Simulation summary

Within PBEsol0, MgHgS2 (R3m) (at 4 GPa) is found to have a calculated bandgap energy of 2.43 eV.
Within PET-MAD-S 1.6 (machine-learned potential), NbVWSi<sub>6</sub> (Fmm2, #42) is found to have a B<sub>0</sub> of 176 GPa.
CsZnAs (P4/nmm) was studied in HSEsol, where its calculated minimum vertical band gap equals 0.421 eV.
Within PET-MAD-S 1.6 (machine-learned potential), Mg6SnAl (P4/mmm) is found to have a volume per atom of 21.4 A^3/atom.